First-principles data

r2SCAN meta-GGA predicts that substitutional Sn in carbon (No. 227) (zero net charge) has an on-site force constant of Sn (in any direction) of 53.8 eV/Å².
LAK on r2SCAN geometries gives an O atom (bonded to 2 Ga and 1 Zn; 2.76 Å from the defect) at interstitial H (charge -1; as H on metal; nearest metals Zn at 1.7 Å, Zn at 1.7 Å, Zn at 2.6 Å, Ga at 2.6 Å and Zn at 3.4 Å) in Ga-Zn-O in the amorphous phase (Ga:Zn at. ratio 1:2) (remark: such values missed their lab check; a learned potential made the glass; usually not the lowest form at this charge) a quadrupole coupling C_Q of ¹⁷O of 5.31 MHz.
PBEsol + Landauer transport gives the Σ5 (430)/(100)[001] asymmetric tilt grain boundary in fcc Al (remark: the same calculation in r2SCAN missed its lab check) a specific resistance of 0.374 fΩ m², a mean electron reflection probability (incident from the (430) grain) of 34.4 %, a mean electron reflection probability (incident from the (100) grain) of 37.5 % and a Landauer conductance per area of 0.9600 ×10¹⁵ S/m².
transition-state theory on HSE06-D3(BJ)//r2SCAN+rVV10 with a CCSD(T) cluster correction gives the etch step (*O)2SiF2 + HBr(g) → (*O)SiBrF2 + *OH (HBr breaking the Si-O back bond; once the site has reacted with 1 HF) on hydroxylated (101) face of α-cristobalite (SiO2) bearing 4.9 Q³ silanols per nm² (in-plane cell area of 1.63 nm²) (remark: r2SCAN+rVV10 missed its lab check on barriers) a log10 of the rate of crossing the barrier in s⁻¹ (from the gas at 1 Torr, per free site, 25 °C) of -21.3, a log10 of the rate of crossing the barrier in s⁻¹ (from the gas at 1 Torr, per free site, 250 °C) of -11.4, a log10 of the rate of crossing the barrier in s⁻¹ (from the gas at 1 Torr, per free site, 600 °C) of -6.0, a log10 of the rate constant of crossing the barrier in s⁻¹ (from the adsorbed state, 25 °C) of -17.8, a log10 of the rate constant of crossing the barrier in s⁻¹ (from the adsorbed state, 250 °C) of -5.0 and a log10 of the rate constant of crossing the barrier in s⁻¹ (from the adsorbed state, 600 °C) of 1.7.
HSE06 hybrid DFT predicts that a Si dangling bond (backed by two N and one O) with added H near the interface of Si4O5N2 on Si(001) (1.9 Å into the amorphous Si4O5N2 from interface 1) (remark: one site in one model; a lower structure may be missing; not checked against measurements) has a binding energy (positive if bound) relative to a free H atom (charge 0 before and after) of 4.09 eV, a binding energy (positive if bound) relative to a free H atom (Fermi level at the VBM of Si) of 2.96 eV, a binding energy (positive if bound) relative to a free H atom (Fermi level at mid-gap of Si) of 3.52 eV and a binding energy (positive if bound) relative to a free H atom (Fermi level at the CBM of Si) of 4.08 eV.
r2SCAN on r2SCAN+rVV10 geometries predicts that intact adsorbed MoCl5 on TiN(111) with a complete O monolayer at the would-be N positions and 1/3 ML of H bound to O (surface coverage 1.08 nm⁻²) (remark: an idealized termination; may be in another magnetic state; a bond of the surface opens) has a work function with the adsorbate of 5.81 eV.
PBEsol + Boltzmann transport with a constant mean free path predicts that LiMgPdSb (No. 216) (structure optimized with r2SCAN) (remark: the same calculation in r2SCAN missed its lab check; the lattice has imaginary phonons at 295 K in one or more functionals) has an ordinary weak-field Hall coefficient at 295 K (negative if electron-like) of 1.55 ×10⁻¹⁰ m³/C.
rev-vdW-DF2 predicts that C2H4 on Ru(10-11) (remark: this method missed its lab check) has an adsorption energy (negative if bound) of -1.64 eV and a formation energy (against CH4(g) and H2(g)) of 0.71 eV.